Computed values

Crystal & Functional & Remark & Result \\
\hline
amorphous SiO$_2$-BaO-B$_2$O$_3$ (33 mol% BaO and 9.9 mol% B$_2$O$_3$, balance SiO$_2$) & r2SCAN+rVV10 & a learned potential made the glass & harmonic phonon specific heat at 100 K 0.230 J g⁻¹ K⁻¹; harmonic phonon specific heat at 150 K 0.321 J g⁻¹ K⁻¹; harmonic phonon specific heat at 200 K 0.393 J g⁻¹ K⁻¹; harmonic phonon specific heat at 250 K 0.453 J g⁻¹ K⁻¹; harmonic phonon specific heat at room temperature 0.503 J g⁻¹ K⁻¹; harmonic phonon specific heat at 400 K 0.579 J g⁻¹ K⁻¹ \\
amorphous Al$_2$O$_3$-SiO$_2$ (43.9 mol% Al$_2$O$_3$, balance SiO$_2$) & r2SCAN+rVV10 & a learned potential made the glass & harmonic phonon specific heat at 500 K 0.997 J g⁻¹ K⁻¹; harmonic phonon specific heat at 600 K 1.06 J g⁻¹ K⁻¹ \\